Computed values

RPBE ΔSCF on r2SCAN+rVV10 geometries gives a surface Rh atom (bonded to 9 Rh, and to C of the adsorbate; 0.1 Å above the adsorbate-free surface's top heavy atom; one of 6 alike) beside reacted Mo(CO)6 (split into C4MoO4 (on Rh) and 2 × CO (on Rh)) on bare Rh(111) (coverage 1.01 per nm²) (remark: its lab check passed, but had no case like this; other products may be lower) a core-level Rh 3d5/2 binding energy (from the Fermi level, calibrated to one measured line) of 306.89 eV and a core-level Rh 3d5/2 binding-energy shift (relative to the substrate's own line) of -0.33 eV.